| formula | space group | case | theory | remark | result |
|---|---|---|---|---|---|
| rock-salt indium(III) nitride | #225 | shear strain of +4.5% between the [110] and [001] directions | DFT (r2SCAN) | - | strain energy 10.76 meV per atom; shear stress τ 6.074 GPa |
| Al2BPAs2 | #156 | at 9 GPa | hybrid DFT (HSE06) | - | calculated lowest direct band-gap energy E_dir 1.367 eV |
| Pd2Ag2Al | #139 | - | mBEEF | - | volume per atom 15.5 Å³/atom |
| Hf3Si2 | #127 | (001) biaxial strain, ε = -0.5% | PET-OMat-S (machine-learned potential) | without LO-TO splitting | top zone-centre optical mode 413 cm⁻¹ |